With ωB97M-V/C-PCM//B3LYP-D4, we obtain for the aqueous oxidation of the Si-Si bond of SiH(OSiH3)(SiH3)-SiH3 (a cluster model of silicon's native oxide) by H2O2 (multistep oxidation in 1 M etchant with 3 extra explicit solvent waters) (remark: this method missed its lab check) a G(reactant complex) − G(separated reactants) at 25 °C of 33.3 kJ mol⁻¹, a free energy of the adduct intermediate relative to the isolated reactants at 25 °C of 85.1 kJ mol⁻¹, a Gibbs free energy of TS2 (Si–O bond formation, Si–Si and O–O bond cleavage, 2 H transfers) relative to the separated reactants at 25 °C of 100.9 kJ mol⁻¹ and a Gibbs free energy change from the separated reactants to the product complex at 25 °C of -497.7 kJ mol⁻¹.